the gas-phase reaction Sc(OiPr)3 → ScH(OiPr)2 + Me2CO by transition-state theory on PBE0-D3(BJ) (remark: not checked against measurements; the saddle lies below the separated products; a lower saddle may have been missed) → log10 of the high-pressure-limit rate constant in s⁻¹ at 200 °C -6.5, log10 of the high-pressure-limit rate constant in s⁻¹ at 300 °C -2.0, log10 of the high-pressure-limit rate constant in s⁻¹ at 400 °C 1.1
Ta [Im-3m], jump of one solute Cr atom into a neighboring Ta vacancy, 2.86 Å jump with fractional vector 0.5, 0.5, 0.5 by DFT-r2SCAN (remark: not checked against measurements) → migration barrier 0.83 eV